Computed values

Crystal; System; Method; Remark; Ir 4f7/2 binding energy (referenced to the Fermi level, calibrated to one measured line) [eV]; ΔBE(Ir 4f7/2) vs. the substrate peak [eV]
clean Ir(111) surface; "surface Ir atom (bonded to 9 Ir, and to O of the adsorbate; 0.1 Å above the adsorbate-free surface's top heavy atom; one of 3 alike) beside reacted N2O (split into N2 (on Ir) and O (on Ir)), θ = 0.98 nm⁻²"; RPBE ΔSCF on r2SCAN+rVV10 geometries; other products may be lower; 60.57; -0.24